1. metathesis reaction ZrCl₄ + SiH₂Cl₂ → ZrHCl₃ + SiHCl₃ in the gas phase: PBE0-D3(BJ)//ωB97X-D3(BJ) (remark: not checked against measurements; the saddle lies below the separated products; a lower saddle may exist) activation enthalpy at 298 K (from separated reactants, singlet path) 88.7 kJ/mol
2. α-quartz SiO2(0001) with 9.7 geminal silanols per nm², Zr atom (in C8H25N4Zr; bonded to 4 N, and to O of the surface) of reacted Zr(NMe2)4 (turned into C8H25N4Zr (with H from the slab, on O)), coverage 0.70 per nm²: r2SCAN ΔSCF on r2SCAN+rVV10 geometries (remark: its lab check passed, but had no case like this; its calibration, in a metal, may not carry over; other products may be lower; less sure for a transition metal in a compound) core-level Zr 3d5/2 binding energy (from the vacuum level of the adsorbate-free surface, calibrated to one measured line) 185.60 eV
3. am-In₂O₃, H atom (of a hydroxyl; nearest O at 0.978 and 2.22 Å; its O has In at 2.27 Å (which has 6 O), In at 2.33 Å (6 O)) at interstitial H (charge +1; as a hydroxyl; nearest metals In at 2.6 Å, In at 2.8 Å, In at 2.9 Å, In at 3.2 Å and In at 3.3 Å): r2SCAN (remark: such values missed their lab check, which had only other elements; a learned potential made the glass) quadrupole coupling C_Q of ²H 0.266 MHz, field-gradient asymmetry η 0.04
4. gas-phase dissociation Sn(nBu)Cl3 → Sn(nBu)Cl2 + Cl: ωB97M-V//ωB97X-D3(BJ) (remark: not checked against measurements) bond dissociation energy at 0 K 3.80 eV
5. rutile SnO₂ [P4₂/mnm], complex of a Sn vacancy and H at an interstitial site, spin-1/2 center with charge -2 and roughly C1 symmetry: DD-PBE0 on HSE06 geometries net spin on all the H atoms 0.00 electrons, net spin on all the O atoms 1.01 electrons, net spin on all the Sn atoms -0.01 electrons
6. clean amorphous InGaZnO₄, surface Zn atom (bonded to 3 O, and to Cl of the adsorbate; 1.7 Å below the adsorbate-free surface's top heavy atom) beside intact adsorbed ZrCl4, coverage 0.86 × 10¹⁴ cm⁻²: PBEsol ΔSCF on r2SCAN+rVV10 geometries (remark: its lab check passed, but had no case like this; one small patch, and a learned potential made the glass; its calibration, in a metal, may not carry over) core-level Zn 2p3/2 binding energy (from the vacuum level of the adsorbate-free surface, calibrated to one measured line) 1027.53 eV
7. hydrogenated amorphous silicon carbonitride (SiCN:H) with 39% H (modelled as Si36N22C28H54), reaction Si-CH3 + HCl → Si-Cl + CH4 of one molecule with one Si-CH3 bond, at one 1.87 Å bond picked for a low transition state and for a low product, with the attacked Si bonded to 2 N and 2 C, and the leaving C to 3 H and 1 Si at angles of 110°, 111° and 113° to the bond: PBE0-D3(BJ) on r2SCAN+rVV10 geometries (remark: barely checked against measurements; the glass is a bond-switching model; probably about 0.2 eV too low, to judge by coupled cluster on molecules; the highest of 2 saddles) transition-state energy (relative to the free gas and the empty glass) 0.82 eV, activation barrier (from the molecule's lowest state beside the bond) 0.78 eV
8. ferroelectric orthorhombic ZrO₂, B at an interstitial site: r2SCAN with HSE06 band edges (remark: a lower state may be missing; such peaks were too low in GaN) emission peak if radiative (hole capture at charge -1) 3.01 eV
9. monoclinic (P21/c) ZrO2 with Er on 6.25% of the cation sites and compensating vacancies on 1.56% of the O sites, clamped to the polar phase's (001) plane at +2% biaxial strain, in its own lowest orientation, one quasi-random Zr30Er2O63 cell: LDA (remark: not checked against measurements) mean static permittivity (at fixed strain) 18.9, static permittivity normal to the film (at fixed strain, with its long axis in the film's plane and its twofold axis in the film's plane) 21.2, mean optical permittivity 5.17, lowest principal static permittivity (at fixed strain) 16.3, middle principal static permittivity (at fixed strain) 19.1, highest principal static permittivity (at fixed strain) 21.2
10. an adatom of Au on free-standing monolayer 1T-ZrS2: r2SCAN+rVV10 (remark: a shallow level, mostly set by the cell's size; depends on the cell's size; such values missed their lab check) transition level above valence band (+1/0) 1.32 eV, transition level below conduction band (+1/0) 0.22 eV, transition level relative to the vacuum level (+1/0) -5.48 eV
11. amorphous Ta₂O₅ film surface with an areal OH density of 4.7/nm², reaction [C5H7O2]* + MoCl5 → Cl* + [C5H7O2]MoCl4* at a full inhibitor layer of acetylacetone (enol) (bound by Hacac + OH* → C5H7O2* + H2O; 3.1 per nm²), less one molecule per cell,, A = 1.27 nm² per cell: rev-vdW-DF2//r2SCAN+rVV10 (remark: not checked against measurements; in the adsorbed product the ligand only bridges to the surface; one patch of a glass that a learned potential made; the slab has a lower form) reaction energy (from the separated reactants to the adsorbed products) -0.76 eV
12. anatase TiO₂:In (2 In replacing Ti, 1 O vacancy, 12-formula-unit cell), lowest-energy configuration found, zero stress, space group P1: HSE06 on r2SCAN+rVV10 geometries (remark: not checked against measurements) calculated band gap 4.3 eV
13. a-InGaZnO (In:Ga:Zn = 3:1:2), Zn atom (bonded to 4 O at 1.89 to 2.02 Å), melt-quench model no. 1, without defects: HSE06 on r2SCAN geometries (remark: such values missed their lab check; a learned potential made the glass) quadrupole coupling C_Q of ⁶⁷Zn 18.4 MHz
14. isolated Ag⁰–I⁰ atom pair, lowest state identified, atoms colliding head-on, vs. initial relative kinetic energy: scalar-relativistic ωB97M-V (remark: not checked against measurements) distance of closest approach (at 1 eV) 1.980 Å, distance of closest approach (at 3 eV) 1.894 Å, distance of closest approach (at 10 eV) 1.718 Å, distance of closest approach (at 30 eV) 1.497 Å, distance of closest approach (at 100 eV) 1.229 Å, distance of closest approach (at 300 eV) 0.988 Å
15. reaction H₂O₂ + Ga(OH)₂(PH₂)(H₂O) → H₂O + Ga(OH)₂(OPH₂)(H₂O) in aqueous solution, undissociated solutes at 1 mol L⁻¹ in pure water, no explicit solvent molecules: r2SCAN-D4/SMD//B3LYP-D4 (remark: checked against only a few measurements) Gibbs energy of reaction at 25 °C -328.5 kJ/mol
16. chlorine-passivated Si(100)-2×1 surface with one chlorine atom on each dimer atom, etch step (*O)(*Si)(*SiCl)SiCl + Cl2(g) → (*O)(*Si)SiCl2 + *SiCl2 (Cl2 breaking the Si-Si dimer bond; O inserted in one of its back bonds), simulation cell of 1.18 nm²: r2SCAN+rVV10 Si-Cl distance at the transition state (a bond that the reaction forms, shorter of two) 2.64 Å, Si-Cl distance at the transition state (a bond that the reaction forms, longer of two) 4.58 Å, Cl-Cl distance at the transition state (a bond that the reaction breaks) 2.14 Å, Si-Si distance at the transition state (a bond that the reaction breaks) 2.64 Å
17. C [Fd-3m], Al on C's site next to As on C's site, in its lowest form at each charge: HSE06 (remark: the pair may not be bound) relaxation volume (charge +1, Fermi level at the valence band top) 18.5 Å³, relaxation volume (charge +1, Fermi level at the conduction band bottom) 19.4 Å³, slope of the formation energy with tensile biaxial strain in the (001) plane (charge +1, Fermi level at the valence band top) -957 meV/%, slope of the formation energy with tensile strain under uniaxial stress along [110] (charge +1, Fermi level at the valence band top, minimum over orientations) -593 meV/%, slope of the formation energy with tensile strain under uniaxial stress along [110] (charge +1, Fermi level at the valence band top, maximum over orientations) -355 meV/%
18. metathesis reaction Ti(CH₃)Cl₃ + AlH₃ → TiHCl₃ + AlH₂(CH₃) in the gas phase: PBE0-D3(BJ)//ωB97X-D3(BJ) (remark: not checked against measurements; a lower saddle may exist) transition-state enthalpy at 298 K (relative to the separated reactants, singlet path, step 2 of 2) -55.8 kJ/mol
19. EtOH adsorbed on bare NiAl(110), 1.08 intact molecules per nm²: vdW-DF2 shortest bond from adsorbate O to surface Al 2.07 Å
20. Si-doped monoclinic ZrO₂ (P21/c) with 6.25% of cation sites substituted, on a (001) polar-phase template at +3% epitaxial strain, in its own energetically favored orientation, one Zr₃₀Si₂O₆₄ quasirandom configuration: r2SCAN (remark: not checked against measurements) mean static permittivity (at fixed strain) 19.8, static permittivity normal to the film (at fixed strain, with its long axis in the film's plane and its twofold axis in the film's plane) 21.2, mean optical permittivity 4.72, lowest principal static permittivity (at fixed strain) 17.1, middle principal static permittivity (at fixed strain) 20.7, highest principal static permittivity (at fixed strain) 21.4
21. gaseous IrOCl3, name: trichlorooxoiridium: B2GP-PLYP-D3(BJ)//ωB97X-D3(BJ) (remark: not checked against measurements; a ground state's spin is unsure; spin-contaminated; lacks the spin-orbit correction) anion vertical detachment energy 4.90 eV
22. Si₀.₅Ge₀.₅(100) surface with OH on the Si atom and H on the Ge atom of every dimer, on alternating sides of the dimer row, etch step (*Ge)2(*GeH)Si(OH) + HCl(g) → (*Ge)2(*GeH)SiCl + H2O(g) (HCl replacing OH), site: Si, initial bonds: O 1.66 Å, Ge 2.39 Å, Ge 2.39 Å, Ge 2.46 Å, bond broken: 1.66 Å, cell area: 1.22 nm²: r2SCAN+rVV10 (remark: one random arrangement of the alloy) length of the new Si-Cl bond in the product 2.08 Å
23. the gas-phase dissociation GeCl3(NEtMe) → GeCl3 + NEtMe: B2GP-PLYP-D3(BJ)//ωB97X-D3(BJ) (remark: not checked against measurements) bond dissociation energy at 0 K 3.14 eV
24. isolated Hf⁰–Pt⁰ atom pair, lowest-lying electronic state obtained: scalar-relativistic r2SCAN highest occupied orbital energy (0.45 Å apart) -3.29 eV, highest occupied orbital energy (0.5 Å apart) -4.09 eV, highest occupied orbital energy (0.6 Å apart) -3.39 eV, highest occupied orbital energy (0.7 Å apart) -3.47 eV, highest occupied orbital energy (0.8 Å apart) -4.26 eV, highest occupied orbital energy (0.9 Å apart) -4.48 eV
25. GeSi3 [P-4m2], Cr on Si's site, an ordered alloy, on the 2g site with 2 Si + 2 Ge neighbours at a mean 2.38 Å, with the pure elements as reservoirs: r2SCAN with HSE06 band edges (remark: not checked against measurements) formation energy with Fermi level in mid gap 2.12 eV, most stable charge with Fermi level in mid gap 0.00 e
26. isolated V⁰–Cu⁰ atom pair, lowest-energy electronic solution found, vs. two non-interacting atoms: scalar-relativistic CCSD(T) (remark: not checked against measurements) interaction energy (0.6 Å apart) 584.8 eV, interaction energy (0.7 Å apart) 326.0 eV, interaction energy (0.8 Å apart) 193.5 eV, interaction energy (0.9 Å apart) 118.5 eV, interaction energy (1 Å apart) 73.09 eV, interaction energy (1.4 Å apart) 10.51 eV
27. Sn-doped Sr₂TiO₄ (Ruddlesden-Popper phase, 1 Ti replaced per 4 formula units), stress-free P4/m structure, axes of the undistorted Ruddlesden-Popper cell, a ≤ b: PBEsol (remark: not checked against measurements) lattice constant a 3.908 Å, lattice constant b 3.908 Å, lattice constant c 12.565 Å, volume per formula unit 95.96 Å³, mean bond angle at the anions that join octahedra 174.2 degrees
28. S_Al substitutional defect at the (101) symmetric [010]-tilt grain boundary in θ-CuAl₂, areal solute density 1/0.92 nm⁻²: PBEsol (remark: not checked against measurements; a lower structure of the clean boundary exists) Rice-Wang change in the work of separation per solute atom (negative if embrittling) (solute at its most stable site on either fracture surface) -0.74 eV
29. gas-phase fragmentation [In(SH)₂]⁺ → [In(SH)]⁺ + SH: ωB97M-V//ωB97X-D3(BJ) (remark: not checked against measurements) dissociation energy at 0 K 2.79 eV
30. a-InGaZnO (In:Ga:Zn = 2:1:2), Zn atom (bonded to 4 O; 3.90 Å from the defect) at an O vacancy holding one H (charge -1; as H on metal; the missing O was bonded to 2 In and 2 Zn; nearest metals In at 2.2 Å, In at 2.2 Å, Zn at 2.5 Å, Zn at 2.9 Å and Zn at 3.0 Å): LAK on r2SCAN geometries (remark: such values missed their lab check; a learned potential made the glass; it may ionize in a larger cell; metals trap two of the electrons, and in HSE06 such forms are almost never as stable as charge +1; includes a lasting rearrangement of the glass) quadrupole coupling C_Q of ⁶⁷Zn 24.6 MHz
31. gas-phase ion-pair formation e⁻ + HfCp2(OH)2 → HfCp2(OH)⁺ + OH⁻ + e⁻: ωB97M-V//ωB97X-D3(BJ) (remark: not checked against measurements) thermochemical threshold energy at 0 K 8.61 eV
32. orthorhombic Hf₀.₅Zr₀.₅O₂ sandwiched between two TiN(111) electrodes, Ti atom (bonded to 3 N at 2.02 to 2.10 Å and 2 O at 2.12 to 2.27 Å; in the electrode's outer plane that the polarization points away from) in a stack: PBEsol ΔSCF on r2SCAN geometries (remark: atoms' shifts narrowly missed their lab check; one small model of the interface; the stack's own moments are left out) core-level Ti 2p3/2 binding energy (from the Fermi level, calibrated to one measured line) 455.18 eV, core-level Ti 2p binding-energy shift (relative to the mean line inside the electrode) -0.39 eV, initial-state part of the Ti 2p shift (relative to the mean line inside the electrode) -0.32 eV, final-state (screening) part of the Ti 2p shift (relative to the mean line inside the electrode) -0.07 eV